thermal ALD of Ru on Ru(0001) using Ru(CO)5 and (CH3)3CNH2, doses: 10 Pa for 2 s then 100 Pa for 10 s, with 5 s purges; a mean-field microkinetic model on r2SCAN+rVV10//rev-vdW-DF2 (worse than guessing on published processes) (remark: this model missed its lab check; the model has no sink for the precursor's carbon, so any that stays limits growth; unlimited, CVD-like growth from an endless supply of gas, with solid C favoured); net Ru growth per cycle (200 °C): 76 atoms/nm²; net Ru growth per cycle (300 °C): 9300 atoms/nm²; net Ru growth per cycle (400 °C): 130000 atoms/nm²